DFT results

- wurtzite LaN (P63mc): DFT (r2SCAN) Bader volume averaged over La sites 23.1 Å3, Bader volume averaged over N sites 20.7 Å3
- köttigite (Zn₃(AsO₄)₂·8H₂O): r2SCAN+rVV10 effective mass of holes at 7° to the c-axis 6.2 m0, m_h* (∥ b) 14 m0, hole effective mass at 7° from the normal to the bc plane 25 m0